zincblende gallium(III) phosphide, copper interstitial defect, charge +1, no free-carrier scattering, 1e20 defects/cm³ by PBEsol (partly with r2SCAN force constants) + T-matrix and Boltzmann transport (remark: the same calculation in r2SCAN missed its lab check on dopants that give free carriers; the defect's scattering is probably a little low) -> mean phonon-defect scattering rate (0.5 THz) 0.016 ns⁻¹, mean phonon-defect scattering rate (1 THz) 0.58 ns⁻¹, mean phonon-defect scattering rate (1.5 THz) 19 ns⁻¹, mean phonon-defect scattering rate (2 THz) 130 ns⁻¹, mean phonon-defect scattering rate (3 THz) 49 ns⁻¹
bixbyite In2O3 [Ia-3], C on O's site, charge -1, 1 unpaired electron, no free-carrier scattering, 1e20 defects/cm³ by HSE06 (partly with r2SCAN force constants) + T-matrix and Boltzmann transport (remark: the same calculation in r2SCAN missed its lab check on dopants that give free carriers; the defect's scattering is probably a little low; leaves out scattering by the defect's spin or reorientation; the change in the bonds probably reaches beyond the atoms calculated) -> mean phonon-defect scattering rate (0.5 THz) 0.028 ns⁻¹, mean phonon-defect scattering rate (1 THz) 0.44 ns⁻¹, mean phonon-defect scattering rate (1.5 THz) 2.4 ns⁻¹, mean phonon-defect scattering rate (2 THz) 8.9 ns⁻¹, mean phonon-defect scattering rate (3 THz) 42 ns⁻¹, mean phonon-defect scattering rate (4 THz) 43 ns⁻¹
4H-silicon carbide [P6$_{3}$mc, No. 186], substitutional iridium on the silicon site, 4H polytype, hexagonal (h) Si site, charge +1, no free-carrier scattering, 1e20 defects/cm³ by HSE06 (partly with r2SCAN force constants) + T-matrix and Boltzmann transport (remark: the same calculation in r2SCAN missed its lab check on dopants that give free carriers; the defect's scattering is probably a little low; from a small supercell, whose images affect the defect strongly) -> mean phonon-defect scattering rate (2 THz) 5.6 ns⁻¹, mean phonon-defect scattering rate (3 THz) 230 ns⁻¹, mean phonon-defect scattering rate (4 THz) 410 ns⁻¹, mean phonon-defect scattering rate (6 THz) 65 ns⁻¹, mean phonon-defect scattering rate (8 THz) 59 ns⁻¹, mean phonon-defect scattering rate (12 THz) 83 ns⁻¹
β-Si3N4 [P63/m], interstitial Fe, charge +1, 3 unpaired electrons, no free-carrier scattering, 1e20 defects/cm³ by HSE06 (partly with r2SCAN force constants) + T-matrix and Boltzmann transport (remark: the same calculation in r2SCAN missed its lab check on dopants that give free carriers; the defect's scattering is probably a little low; leaves out scattering by the defect's spin or reorientation; this method makes the pure crystal's conductivity far too high) -> mean phonon-defect scattering rate (2 THz) 0.93 ns⁻¹, mean phonon-defect scattering rate (3 THz) 9.9 ns⁻¹, mean phonon-defect scattering rate (4 THz) 220 ns⁻¹, mean phonon-defect scattering rate (6 THz) 11 ns⁻¹, mean phonon-defect scattering rate (8 THz) 12 ns⁻¹, mean phonon-defect scattering rate (12 THz) 21 ns⁻¹
w-aluminum nitride, substitutional iron on the aluminum site, neutral, 5 unpaired electrons, 1e20 defects/cm³ by HSE06 (partly with r2SCAN force constants) + T-matrix and Boltzmann transport (remark: the same calculation in r2SCAN missed its lab check; leaves out scattering by the defect's spin or reorientation) -> mean phonon-defect scattering rate (2 THz) 0.24 ns⁻¹, mean phonon-defect scattering rate (3 THz) 1.6 ns⁻¹, mean phonon-defect scattering rate (4 THz) 8.3 ns⁻¹, mean phonon-defect scattering rate (6 THz) 160 ns⁻¹, mean phonon-defect scattering rate (8 THz) 64 ns⁻¹, mean phonon-defect scattering rate (12 THz) 55 ns⁻¹
wurtzite beryllia, substitutional hydrogen on the oxygen site, charge -1, H relaxed off the site, like an interstitial beside a vacancy, no free-carrier scattering, 1e20 defects/cm³ by HSE06 (partly with r2SCAN force constants) + T-matrix and Boltzmann transport (remark: the same calculation in r2SCAN missed its lab check on dopants that give free carriers; the defect's scattering is probably a little low) -> mean phonon-defect scattering rate (3 THz) 1.9 ns⁻¹, mean phonon-defect scattering rate (4 THz) 7.3 ns⁻¹, mean phonon-defect scattering rate (6 THz) 62 ns⁻¹, mean phonon-defect scattering rate (8 THz) 110 ns⁻¹, mean phonon-defect scattering rate (12 THz) 140 ns⁻¹, mean phonon-defect scattering rate (16 THz) 160 ns⁻¹
indium gallium zinc oxide [R3m, No. 160], substitutional aluminum on the gallium site, ordered model, neutral, 1e20 defects/cm³ by PBEsol (partly with r2SCAN force constants) + T-matrix and Boltzmann transport (remark: the same calculation in r2SCAN missed its lab check; the real, disordered material conducts heat much less well) -> mean phonon-defect scattering rate (0.5 THz) 0.0031 ns⁻¹, mean phonon-defect scattering rate (1 THz) 0.049 ns⁻¹, mean phonon-defect scattering rate (1.5 THz) 0.26 ns⁻¹, mean phonon-defect scattering rate (2 THz) 0.84 ns⁻¹, mean phonon-defect scattering rate (3 THz) 4.9 ns⁻¹, mean phonon-defect scattering rate (4 THz) 6.3 ns⁻¹
periclase (magnesia), vacancy on O's site, neutral, 1e20 defects/cm³ by r2SCAN + T-matrix and Boltzmann transport (remark: this method missed its lab check; the change in the bonds probably reaches beyond the atoms calculated; a lower structure may have been missed; this charge state may not be the stable one) -> mean phonon-defect scattering rate (2 THz) 0.23 ns⁻¹, mean phonon-defect scattering rate (3 THz) 1.0 ns⁻¹, mean phonon-defect scattering rate (4 THz) 3.0 ns⁻¹, mean phonon-defect scattering rate (6 THz) 15 ns⁻¹, mean phonon-defect scattering rate (8 THz) 47 ns⁻¹, mean phonon-defect scattering rate (12 THz) 52 ns⁻¹